Relaxed structures from a DFT study of the N vacancy at the perfect basal screw dislocation in GaN (P63mc)

They can include metastable forms and reference structures, such as a clean host or a free molecule. Learned potentials proposed many of the starting structures, and made any amorphous part.

The defect in the dipole's cell (Ga288N287, net moment 1 μB), relaxed in r2SCAN:
575
Lattice="16.6421 -15.5336 1.5917 16.5744 15.5336 -1.592 0 0 12.7345" pbc="T T T"
N 23.262 7.463 -0.662
Ga 23.259 5.515 -0.554
Ga 10.364 8.084 -0.638
N 12.205 7.451 -0.482
Ga 21.425 8.101 -0.503
N 21.432 10.052 -0.49
Ga 12.21 10.671 -0.504
N 21.424 4.884 -0.381
Ga 12.221 5.5 -0.42
N 17.738 7.459 -0.403
Ga 15.897 8.092 -0.401
N 15.898 10.043 -0.412
Ga 17.737 10.682 -0.4
N 15.907 4.864 -0.31
Ga 17.743 5.508 -0.315
N 17.731 12.634 -0.33
Ga 15.891 13.269 -0.315
N 12.206 2.261 -0.182
Ga 21.39 2.934 -0.199
N 17.732 2.275 -0.125
Ga 15.898 2.914 -0.14
N 15.934 -0.318 0.14
Ga 17.764 0.328 0.117
N 21.443 -0.32 0.217
Ga 12.242 0.316 0.184
N 3.854 2.276 0.202
Ga 29.687 2.919 0.166
N 17.772 -2.903 0.323
Ga 15.932 -2.269 0.301
Ga 23.246 0.356 0.305
N 12.247 -2.92 0.393
Ga 21.461 -2.27 0.418
N 10.431 -0.325 0.38
Ga 10.414 -2.269 0.537
N 25.972 2.235 0.474
Ga 23.308 -4.848 0.645
N 23.299 -2.893 0.617
Ga 7.609 2.903 0.558
N 7.612 4.852 0.605
N 10.402 -5.499 0.663
Ga 26.036 5.514 0.673
N 27.011 -5.496 0.917
Ga 6.699 -4.845 0.946
N 9.43 7.441 0.939
Ga 24.196 8.101 0.907
N 6.69 -2.89 0.967
Ga 27.019 -2.269 1.023
N 24.212 4.863 1.022
Ga 9.444 5.488 0.959
Ga 24.2 2.906 1.133
N 20.498 7.467 1.105
Ga 13.135 8.085 1.117
N 13.138 10.034 1.093
Ga 20.502 10.684 1.117
N 28.853 -2.915 1.178
Ga 4.853 -2.268 1.173
N 27.032 -0.328 1.153
N 9.393 2.248 1.243
N 13.149 4.858 1.197
Ga 20.497 5.519 1.21
N 14.976 7.452 1.191
Ga 18.659 8.098 1.183
N 18.662 10.048 1.184
Ga 14.976 10.675 1.182
Ga 6.644 0.35 1.316
N 18.662 4.873 1.286
Ga 14.984 5.501 1.267
N 14.975 12.625 1.263
Ga 18.657 13.27 1.269
N 4.836 -0.317 1.385
N 32.527 -0.313 1.429
Ga 28.838 0.323 1.381
N 20.461 2.276 1.424
Ga 13.139 2.91 1.4
Ga 1.141 0.33 1.467
N 14.973 2.27 1.467
Ga 18.642 2.922 1.453
N 14.96 -13.258 1.702
Ga 18.672 -12.611 1.742
N 18.683 -0.317 1.738
Ga 15.003 0.32 1.715
N 13.178 -0.324 1.791
Ga 20.506 0.338 1.759
N 28.806 2.265 1.771
Ga 4.791 2.926 1.833
N 18.694 -10.661 1.906
Ga 15.006 -10.032 1.918
N 15.011 -2.909 1.909
Ga 18.692 -2.267 1.909
N 13.171 -10.672 1.992
Ga 20.531 -10.022 1.993
N 15.005 -8.081 1.994
Ga 18.692 -7.44 2.005
N 18.696 -5.489 1.998
Ga 15.009 -4.859 1.996
N 20.529 -2.904 2.008
Ga 13.172 -2.273 1.958
N 24.283 -0.309 2.016
Ga 9.446 0.319 1.963
N 6.587 2.243 2.02
Ga 26.993 2.925 1.99
N 20.532 -8.073 2.089
Ga 13.166 -7.445 2.066
N 13.171 -5.496 2.081
Ga 20.537 -4.856 2.068
N 9.463 -2.904 2.171
Ga 24.246 -2.256 2.218
N 26.995 4.866 2.213
Ga 6.661 5.487 2.187
N 9.457 -8.072 2.257
Ga 24.234 -7.452 2.293
N 24.241 -5.497 2.257
Ga 9.472 -4.854 2.268
N 7.631 -5.481 2.52
Ga 26.078 -4.86 2.497
Ga 7.64 -2.255 2.549
N 23.264 7.452 2.519
Ga 10.366 8.077 2.545
N 26.069 -2.91 2.573
N 10.389 4.849 2.593
Ga 23.267 5.498 2.62
N 12.207 7.446 2.701
Ga 21.428 8.098 2.682
N 21.433 10.05 2.694
Ga 12.211 10.663 2.679
N 3.92 -2.898 2.765
Ga 29.779 -2.273 2.796
N 7.686 -0.31 2.757
Ga 26.05 0.332 2.751
N 23.193 2.245 2.821
Ga 10.38 2.905 2.833
N 21.427 4.878 2.8
Ga 12.222 5.496 2.765
N 17.738 7.459 2.783
Ga 15.898 8.09 2.783
N 15.901 10.039 2.772
Ga 17.739 10.681 2.785
N 15.906 4.863 2.875
Ga 17.741 5.509 2.872
N 17.737 12.631 2.854
Ga 15.899 13.264 2.87
N 2.075 -0.313 3.033
N 29.784 -0.325 2.95
Ga 3.899 0.341 3.024
Ga 31.608 0.321 3.044
N 12.207 2.262 3.003
Ga 15.893 2.914 3.048
Ga 21.398 2.927 2.975
N 17.724 2.274 3.067
N 17.743 -13.257 3.308
Ga 15.908 -12.618 3.309
N 15.928 -0.319 3.326
Ga 17.757 0.327 3.305
N 21.444 -0.322 3.395
Ga 12.243 0.316 3.368
N 3.855 2.276 3.384
Ga 29.753 2.913 3.362
N 15.933 -10.669 3.494
Ga 17.769 -10.026 3.504
N 17.769 -2.904 3.51
Ga 15.93 -2.268 3.486
Ga 23.254 0.344 3.473
N 21.461 -10.657 3.586
Ga 12.251 -10.026 3.611
N 17.769 -8.076 3.591
Ga 15.929 -7.442 3.584
N 15.933 -5.493 3.589
Ga 17.772 -4.855 3.582
N 12.247 -2.917 3.578
Ga 21.46 -2.273 3.6
N 10.431 -0.324 3.565
N 25.995 2.248 3.553
N 12.238 -8.077 3.667
Ga 21.463 -7.445 3.696
N 21.467 -5.492 3.676
Ga 12.245 -4.863 3.679
Ga 10.414 -2.268 3.722
Ga 7.608 2.902 3.742
Ga 10.398 -7.442 3.83
N 10.404 -5.492 3.848
Ga 23.306 -4.854 3.827
N 23.296 -2.9 3.796
N 7.612 4.852 3.79
Ga 26.048 5.498 3.843
N 23.3 -8.093 3.863
N 27.013 -5.506 4.1
Ga 6.698 -4.841 4.133
Ga 9.443 5.487 4.143
N 9.43 7.44 4.125
Ga 24.2 8.091 4.086
N 6.689 -2.887 4.153
Ga 27.021 -2.277 4.199
N 24.222 4.854 4.198
N 27.041 -0.333 4.319
Ga 24.226 2.902 4.277
N 20.5 7.463 4.289
Ga 13.136 8.081 4.3
N 13.141 10.028 4.276
Ga 20.503 10.682 4.302
N 28.855 -2.924 4.361
Ga 4.851 -2.268 4.359
N 9.392 2.248 4.427
N 13.149 4.857 4.383
Ga 20.502 5.515 4.392
N 14.977 7.45 4.376
Ga 18.661 8.096 4.368
N 18.663 10.046 4.37
Ga 14.978 10.67 4.366
N 14.982 12.619 4.446
Ga 6.643 0.35 4.5
N 18.666 4.871 4.47
Ga 14.985 5.5 4.453
Ga 18.657 13.268 4.456
N 4.834 -0.316 4.57
N 32.542 -0.32 4.615
Ga 28.85 0.31 4.557
N 20.472 2.274 4.605
Ga 13.139 2.91 4.587
Ga 18.65 2.921 4.636
Ga 1.151 0.329 4.652
N 14.974 2.27 4.657
N 15.006 -13.265 4.895
Ga 18.674 -12.611 4.923
N 18.687 -0.317 4.922
Ga 15.003 0.321 4.902
Ga 20.512 0.336 4.941
N 28.823 2.254 4.939
N 13.178 -0.324 4.977
Ga 4.789 2.925 5.018
N 18.694 -10.661 5.09
Ga 15.015 -10.03 5.103
N 15.01 -2.909 5.095
Ga 13.172 -2.273 5.144
Ga 18.693 -2.267 5.094
Ga 9.445 0.319 5.147
Ga 27.008 2.915 5.116
N 13.182 -10.674 5.173
Ga 20.532 -10.022 5.177
N 15.008 -8.08 5.178
Ga 18.693 -7.439 5.19
N 18.697 -5.489 5.183
Ga 15.01 -4.859 5.181
N 20.531 -2.904 5.193
N 24.284 -0.321 5.185
N 6.586 2.243 5.205
N 20.532 -8.073 5.274
Ga 13.169 -7.445 5.251
N 13.172 -5.498 5.266
Ga 20.538 -4.856 5.252
N 9.462 -8.085 5.436
N 24.238 -5.501 5.441
N 9.463 -2.906 5.356
Ga 24.246 -2.267 5.394
N 27.004 4.85 5.385
Ga 6.661 5.487 5.371
Ga 24.233 -7.455 5.476
Ga 9.472 -4.856 5.454
N 7.632 -5.488 5.702
Ga 26.078 -4.871 5.676
N 26.068 -2.925 5.744
Ga 7.64 -2.255 5.735
N 23.269 7.445 5.699
Ga 10.365 8.08 5.73
N 10.389 4.849 5.777
Ga 23.275 5.491 5.796
N 7.686 -0.31 5.942
Ga 26.056 0.309 5.9
Ga 12.221 5.498 5.949
N 12.207 7.449 5.887
Ga 21.433 8.093 5.865
N 21.435 10.046 5.878
Ga 12.216 10.656 5.863
N 3.921 -2.899 5.951
Ga 29.787 -2.283 5.976
N 23.204 2.24 5.995
Ga 10.379 2.906 6.017
N 21.434 4.876 5.981
N 17.739 7.456 5.967
Ga 15.899 8.089 5.969
N 15.9 10.039 5.959
Ga 17.738 10.68 5.97
N 17.733 12.631 6.04
N 29.805 -0.336 6.122
N 15.91 4.862 6.06
Ga 17.746 5.506 6.056
Ga 15.893 13.264 6.058
N 2.073 -0.315 6.223
Ga 3.898 0.34 6.212
Ga 31.62 0.319 6.224
N 12.206 2.262 6.188
Ga 15.904 2.913 6.235
Ga 21.412 2.926 6.154
N 17.741 2.275 6.257
N 17.76 -13.26 6.496
Ga 15.932 -12.618 6.501
N 15.935 -0.318 6.512
Ga 17.765 0.327 6.492
Ga 29.758 2.908 6.536
N 21.452 -0.322 6.576
Ga 12.242 0.316 6.553
Ga 23.263 0.342 6.643
N 25.994 2.226 6.646
N 3.856 2.275 6.572
N 15.937 -10.669 6.681
Ga 17.772 -10.025 6.69
N 17.772 -2.902 6.696
Ga 15.932 -2.269 6.671
N 10.43 -0.325 6.748
N 21.46 -10.658 6.771
Ga 12.256 -10.034 6.792
N 12.241 -8.085 6.849
N 17.77 -8.075 6.776
Ga 15.93 -7.443 6.77
N 15.934 -5.493 6.774
Ga 17.773 -4.854 6.767
N 12.246 -2.922 6.763
Ga 21.463 -2.272 6.782
Ga 21.464 -7.443 6.881
N 21.469 -5.489 6.861
Ga 12.243 -4.871 6.865
Ga 10.414 -2.269 6.906
Ga 7.608 2.903 6.926
N 23.301 -8.092 7.049
Ga 10.398 -7.46 7.016
N 10.403 -5.505 7.033
Ga 23.309 -4.852 7.011
N 23.302 -2.896 6.981
N 7.612 4.852 6.974
Ga 26.059 5.45 7.034
N 27.013 -5.502 7.287
Ga 6.701 -4.847 7.316
N 6.69 -2.892 7.337
Ga 9.443 5.489 7.327
N 9.43 7.442 7.309
Ga 24.208 8.079 7.268
Ga 27.032 -2.311 7.361
N 27.08 -0.385 7.433
Ga 24.244 2.899 7.445
N 24.221 4.847 7.377
N 28.867 -2.935 7.543
Ga 4.853 -2.269 7.543
N 20.502 7.46 7.471
Ga 13.135 8.085 7.488
N 13.136 10.033 7.468
Ga 20.504 10.681 7.485
N 9.392 2.248 7.611
N 13.15 4.858 7.566
Ga 14.985 5.501 7.636
Ga 20.509 5.51 7.575
N 14.975 7.452 7.56
Ga 18.663 8.094 7.551
N 18.664 10.045 7.553
Ga 14.974 10.673 7.551
N 14.97 12.623 7.633
Ga 18.656 13.268 7.64
Ga 28.875 0.292 7.721
Ga 6.643 0.35 7.685
N 18.674 4.868 7.654
N 4.836 -0.318 7.755
N 32.53 -0.319 7.81
Ga 1.142 0.328 7.841
N 14.974 2.269 7.837
N 20.515 2.277 7.804
Ga 13.14 2.911 7.769
Ga 18.675 2.918 7.827
N 15.013 -13.268 8.075
Ga 18.674 -12.613 8.115
N 18.702 -0.313 8.107
Ga 15.004 0.321 8.085
Ga 20.533 0.337 8.131
N 28.85 2.232 8.102
N 13.179 -0.325 8.159
Ga 4.791 2.926 8.203
N 18.694 -10.662 8.277
Ga 15.012 -10.034 8.29
N 15.009 -2.912 8.278
Ga 13.172 -2.274 8.327
Ga 18.698 -2.264 8.278
Ga 9.445 0.319 8.33
Ga 26.988 2.731 8.307
N 13.178 -10.683 8.359
Ga 20.532 -10.022 8.362
N 15.006 -8.084 8.362
Ga 13.163 -7.46 8.44
Ga 18.694 -7.438 8.375
N 18.7 -5.487 8.367
Ga 15.008 -4.863 8.365
Ga 20.541 -4.851 8.438
N 20.538 -2.897 8.38
N 24.301 -0.305 8.359
N 6.587 2.243 8.389
N 20.533 -8.073 8.459
N 13.17 -5.508 8.451
N 9.463 -2.907 8.539
N 9.468 -8.119 8.623
N 24.243 -5.493 8.625
Ga 9.472 -4.857 8.635
Ga 24.253 -2.256 8.576
N 26.971 4.734 8.59
Ga 6.662 5.489 8.555
Ga 24.235 -7.449 8.661
N 7.637 -5.497 8.884
Ga 26.081 -4.857 8.865
N 26.076 -2.902 8.932
Ga 7.64 -2.256 8.917
N 23.268 7.45 8.878
Ga 10.364 8.083 8.914
Ga 26.116 0.314 8.969
N 10.389 4.85 8.96
Ga 23.274 5.496 8.978
Ga 21.432 8.095 9.046
Ga 12.202 10.677 9.048
N 3.92 -2.9 9.133
N 7.686 -0.311 9.125
Ga 12.22 5.499 9.132
N 12.204 7.449 9.071
N 17.738 7.457 9.148
N 15.899 10.042 9.143
N 21.435 10.048 9.061
Ga 29.773 -2.276 9.167
N 23.332 2.277 9.238
Ga 10.379 2.906 9.2
N 15.909 4.864 9.242
N 21.44 4.872 9.166
Ga 17.745 5.507 9.237
Ga 15.898 8.091 9.151
Ga 17.737 10.681 9.152
N 17.731 12.632 9.223
Ga 15.891 13.268 9.24
N 29.766 -0.328 9.33
N 2.073 -0.315 9.407
Ga 3.898 0.34 9.395
Ga 31.592 0.321 9.417
N 12.206 2.261 9.37
N 17.736 2.274 9.43
Ga 15.902 2.914 9.413
Ga 21.472 2.924 9.353
N 17.748 -13.26 9.685
Ga 15.913 -12.623 9.695
N 15.935 -0.319 9.693
Ga 12.242 0.316 9.735
Ga 17.766 0.327 9.672
Ga 29.703 2.906 9.742
N 21.49 -0.302 9.763
N 3.854 2.275 9.755
N 15.933 -10.673 9.868
Ga 17.769 -10.027 9.875
Ga 17.773 -4.853 9.95
N 12.246 -2.92 9.945
N 17.772 -2.902 9.877
Ga 15.932 -2.269 9.853
N 10.431 -0.325 9.931
Ga 23.32 0.364 9.855
N 21.461 -10.657 9.955
Ga 12.226 -10.078 9.98
N 12.227 -8.115 10.034
N 17.769 -8.077 9.959
Ga 15.929 -7.445 9.954
N 15.935 -5.495 9.957
N 21.473 -5.487 10.043
Ga 12.243 -4.868 10.045
Ga 21.476 -2.257 9.967
Ga 21.465 -7.441 10.064
Ga 10.413 -2.269 10.088
Ga 7.609 2.903 10.109
N 23.302 -8.09 10.232
Ga 10.397 -7.455 10.192
N 10.404 -5.503 10.213
Ga 23.312 -4.845 10.196
N 23.311 -2.887 10.165
N 7.612 4.853 10.157
Ga 26.04 5.486 10.21
N 27.009 -5.497 10.471
Ga 6.702 -4.85 10.497
N 6.69 -2.894 10.519
Ga 9.443 5.49 10.51
N 9.43 7.443 10.492
Ga 24.2 8.084 10.451
Ga 27.001 -2.239 10.562
N 24.199 4.905 10.575
N 13.134 10.039 10.643
N 28.833 -2.903 10.73
Ga 4.853 -2.27 10.725
N 26.983 -0.264 10.673
N 13.149 4.858 10.748
N 14.974 7.453 10.742
N 20.501 7.463 10.653
Ga 13.134 8.089 10.667
Ga 18.661 8.096 10.733
N 18.663 10.047 10.736
Ga 14.971 10.679 10.733
Ga 20.503 10.683 10.667
N 9.392 2.248 10.794
Ga 24.267 2.953 10.788
N 18.669 4.872 10.835
Ga 14.984 5.502 10.818
Ga 20.506 5.513 10.755
N 14.964 12.63 10.813
Ga 18.656 13.27 10.821
N 4.836 -0.318 10.937
Ga 28.804 0.344 10.921
Ga 6.644 0.35 10.867
N 32.527 -0.316 10.989
Ga 1.139 0.329 11.022
N 14.973 2.269 11.017
N 20.492 2.279 10.963
Ga 13.139 2.911 10.951
Ga 18.662 2.921 10.996
N 14.972 -13.265 11.273
Ga 18.672 -12.612 11.298
N 13.179 -0.324 11.342
N 18.701 -0.313 11.285
Ga 15.004 0.321 11.266
Ga 20.53 0.341 11.304
N 28.678 2.289 11.303
Ga 4.791 2.926 11.386
N 13.169 -10.683 11.549
N 18.694 -10.662 11.46
Ga 15.004 -10.035 11.47
Ga 20.531 -10.021 11.545
N 15.003 -8.084 11.543
N 18.7 -5.488 11.549
Ga 15.007 -4.862 11.546
N 15.009 -2.912 11.46
Ga 13.172 -2.273 11.509
Ga 18.699 -2.264 11.459
Ga 9.445 0.319 11.513
Ga 26.798 2.965 11.542
N 20.533 -8.072 11.641
Ga 13.161 -7.458 11.614
Ga 18.693 -7.439 11.557
N 13.17 -5.506 11.629
Ga 20.541 -4.852 11.618
N 20.538 -2.898 11.556
N 24.28 -0.296 11.585
N 6.587 2.243 11.572
N 9.463 -2.907 11.721
Ga 6.662 5.489 11.737
N 9.464 -8.092 11.795
Ga 24.235 -7.447 11.844
N 24.243 -5.49 11.809
Ga 9.471 -4.858 11.817
Ga 24.245 -2.247 11.773
N 26.982 4.897 11.784
Ga 26.079 -4.848 12.047
N 7.633 -5.493 12.068
N 26.071 -2.892 12.121
Ga 7.64 -2.256 12.1
N 10.39 4.849 12.143
N 3.919 -2.898 12.316
Ga 29.768 -2.259 12.344
N 7.687 -0.311 12.307
Ga 26.036 0.34 12.328
N 23.174 2.253 12.407
Ga 10.38 2.906 12.383
N 29.758 -0.305 12.493
N 2.073 -0.313 12.586
Ga 3.898 0.34 12.576
Ga 31.589 0.327 12.592
N 17.743 -13.258 12.865
Ga 15.908 -12.617 12.872
N 15.931 -10.669 13.047
N 21.461 -10.657 13.138
Ga 17.767 -10.026 13.056
N 17.768 -8.076 13.141
Ga 15.927 -7.444 13.135
N 15.933 -5.494 13.139
Ga 17.772 -4.854 13.132
Ga 12.241 -10.031 13.165
N 12.237 -8.08 13.218
Ga 21.464 -7.442 13.247
N 21.469 -5.489 13.226
Ga 12.243 -4.868 13.227
N 23.301 -8.091 13.414
Ga 10.395 -7.452 13.377
